Formula	System	Method	Wiberg bond order of the Au–N(ring) bond
aqueous [Au(C3H4N2)2]⁺	linear, singlet, ligand bound by 2 ring N, protonated at ring N ×2; ligand, in any protonation state: imidazole	ωB97M-V/SMD//B3LYP-D4 with no outer waters	0.40